First-principles data

pristine Si(100) in the p(2×2) asymmetric-dimer structure, recoil ejection of Si from the surface, kick 25° from the outward normal at a random open azimuth to the Si atom, which has 3 Si-Si bonds to the surface and is outermost, 1.18 nm² cell at 0 K, one trajectory after a recoil of 9.555 eV
functional: r²SCAN molecular dynamics
magnetic moment within the Si's atomic spheres (at 7.89 fs): 0.00 μB
magnetic moment within the Si's atomic spheres (at 15.16 fs): 0.00 μB
magnetic moment within the Si's atomic spheres (at 23.26 fs): 0.14 μB
magnetic moment within the Si's atomic spheres (at 34 fs): 0.31 μB
magnetic moment within the Si's atomic spheres (at 46.1 fs): 0.37 μB
magnetic moment within the Si's atomic spheres (at 61.23 fs): 0.43 μB